First-principles data

C49 titanium disilicide was studied in SevenNet-0 (machine-learned potential) (remark: without LO-TO splitting), where its highest Γ-point phonon frequency equals 343 cm-1.